{"compound": "Ti₆Fe₅Ga", "space_group": "Immm", "method": "r2SCAN meta-GGA", "states at the Fermi level [per eV per atom]": 0.57}
{"compound": "YZrCu₄", "space_group": "P4/mmm", "method": "r2SCAN meta-GGA", "states at the Fermi level [per eV per atom]": 0.32}
{"compound": "TmFe₂Si₂", "space_group": "I4/mmm", "method": "r2SCAN meta-GGA", "states at the Fermi level [per eV per atom]": 0.29}
{"compound": "Ti₄Co₃", "space_group": "R3̄", "method": "r2SCAN meta-GGA", "states at the Fermi level [per eV per atom]": 0.72}